Simulation summary

When the reaction O-Hf(NEtMe)3* + iPrOH → O-Hf(NEtMe)2(OiPr)* + HNEtMe (co-reactant's ligand exchange; following O-H* + Hf(NEtMe)4 → O-Hf(NEtMe)3* + HNEtMe; the grafted Hf is bonded to one O and one OH of the surface) on α-cristobalite SiO2(101) with 4.9 single silanols per nm² (1.63 nm² cell) is calculated with r2SCAN+rVV10 (remark: the saddle covers only part of the step), the lower bound on the imaginary frequency of the transition state is 635 cm-1.
We ran r2SCAN+rVV10 on the reaction O-H* + Ru(EtCp)(NC4H4) → O-Ru(EtCp)* + pyrrole (Ru(EtCp)(NC4H4) = (ethylcyclopentadienyl)(pyrrolyl)ruthenium) on O-terminated TiN(111) with 1 ML O on the sites of the next N layer and H on 1/3 of the O atoms (in-plane cell area 0.93 nm²) (remark: an unconfirmed saddle) and found that its lower bound on the imaginary frequency of the transition state is 49 cm-1 and its zero-point energy of the transition state less that of the separated reactants is 0.02 eV.
We ran r2SCAN+rVV10 on the etch step (*Ge)(*GeH)(*Si)Si(OH) + H2O(g) → (*Ge)(*Si)Si(OH)2 + *GeH2 (H2O breaking the Si-Ge dimer bond) on (100)-oriented Si0.5Ge0.5 with a 2×1 surface whose dimer atoms each carry one H (1.22 nm² surface cell, reaction at Si breaking its 2.46 Å bond, initial-state bond distances 1.66 Å (O), 2.36 Å (Si), 2.40 Å (Ge) and 2.46 Å (Ge)) (remark: one random arrangement of the alloy; so low a frequency is only rough) and found that its lower bound on the imaginary frequency of the transition state is 175 cm-1.
When the etch step *AlF2 + HCl(g) → *AlF2-Cl + H (on 1 O) (HCl splitting its H-Cl bond) on amorphous Al2O3 with 7.2 F per nm² (at a site with one Al that starts bonded to F at 1.65, F at 1.72, O at 1.79 and O at 1.82 Å, 1.11 nm² cell) is calculated with r2SCAN+rVV10 (remark: one patch of a glass that a learned potential made; one site of one small amorphous model; the surface is metastable, as it has a lower form; so low a frequency is only rough), the lower bound on the imaginary frequency of the transition state is 53 cm-1.
When the reaction O-H* + MoO2Cl2 → O-MoOCl2(OH)* on 4H-SiC(0001) surface with one OH group bonded to each topmost Si (in-plane cell area 0.98 nm²) is calculated with r2SCAN+rVV10 (remark: an unconfirmed saddle; on the hexagonally stacked one of this polytype's two terraces), the lower bound on the imaginary frequency of the transition state is 1033 cm-1.
When the reaction Bi (adatom) + As (top layer) → Bi (top layer) + As (adatom) (an adatom's exchange into the top layer) on AlAs(110) clean surface (in-plane supercell area 1.36 nm²) is calculated with r2SCAN+rVV10, the lower bound on the imaginary frequency of the transition state is 57 cm-1.
When the etch step (*N)3Si(NH2) + HCl(g) → (*N)3SiCl + NH3(g) (HCl replacing NH2) on amorphous Si3N4 substrate covered with NH2 at 4.3 per nm² and NH at 4.3 per nm² (reaction site: Si, initial bonds to N: 1.73, 1.73, 1.79 and 1.79 Å, bond broken: 1.73 Å, cell area: 1.16 nm²) is calculated with r2SCAN+rVV10 (remark: one patch of a glass that a learned potential made; one site of one small amorphous model; the saddle covers only a later part of the step; the surface is metastable, as it has a lower form; so low a frequency is only rough), the lower bound on the imaginary frequency of the transition state is 123 cm-1.
When the etch step (*Si)2(*SiH)GeF + HF(g) + H2O(g) → (*Si)(*SiH)GeF2 + *SiH + H2O(g) (HF breaking the Ge-Si back bond, with H2O as the proton's relay; Ge in place of the reacting Si atom) on Si(100)-(2×1):H with one H on each dimer atom (1.18 nm² slab cell) is calculated with r2SCAN+rVV10, the lower bound on the imaginary frequency of the transition state is 868 cm-1.
We ran r2SCAN+rVV10 on the reaction O-H* + hexyne → O-(hexyne·H)* (hexyne = 3-hexyne) on Cu2O(100) model of the Cu native oxide, with 5.6 bridging OH sites per nm² (in-plane cell area 1.43 nm²) and found that its lower bound on the imaginary frequency of the transition state is 105 cm-1 and its zero-point energy of the transition state less that of the separated reactants is -0.03 eV.
We ran r2SCAN+rVV10 on the etch step (*NH)2(*O)SiF + HCl(g) → (*NH)(*O)SiClF + *NH2 (HCl breaking the Si-N back bond) on amorphous Si2N2O with surface concentrations [NH2] = 1.7 nm⁻², [OH] = 3.4 nm⁻² and [NH] = 3.4 nm⁻² (Si site with initial bond lengths Si–F 1.59 Å, Si–O 1.64 Å, Si–N 1.69 and 1.71 Å, 1.71 Å bond cleaved, 1.18 nm² cell) (remark: one patch of a glass that a learned potential made; one site of one small amorphous model; the saddle covers only a later part of the step; the surface is metastable, as it has a lower form; so low a frequency is only rough) and found that its lower bound on the imaginary frequency of the transition state is 26 cm-1.
We ran r2SCAN+rVV10 on the etch step PF3(g) → F (on 1 Zr) + PF2 (on 1 O and 2 Zr) (PF3 breaking its P-F bond) on bare monoclinic ZrO2(-111) slab (A_cell = 1.33 nm²) (remark: the saddle covers only a later part of the step; so low a frequency is only rough) and found that its lower bound on the imaginary frequency of the transition state is 84 cm-1.